## MgZnSe₂ in Pna2₁
GAM results
average electron effective mass: 0.16 m₀

## ZrSeTe, Bi substituting for Se in a sheet, 1 in 12
hybrid DFT (HSE06) results
remark: doubtful: it includes the strain energy of another functional's geometry
substitution energy E_sub: 2.7 eV